Calculated properties

## Bi1 Pt16 Zr1 (C2/m, #12)
HSE06 results
density of electronic states g(E) within roughly 0.4 eV on either side of the Fermi level: 0.696 states/eV per atom

## Sc2Al3SiGe (P1)
HSE06 results
density of electronic states g(E) within roughly 0.4 eV on either side of the Fermi level: 0.248 states/eV per atom

## ordered Hf<sub>2.5</sub>Ti<sub>1.5</sub>Ta<sub>3</sub> (Pm, #6), on the lattice of Hf5Ti3Mo6
HSE06 results
density of electronic states g(E) within roughly 0.4 eV on either side of the Fermi level: 0.877 states/eV per atom

## CdSnAs<sub>2</sub> (cadmium tin arsenide) (Ama2, #40)
MS-PBEl results
density of electronic states g(E) within roughly 0.4 eV on either side of the Fermi level: 0.117 states/eV per atom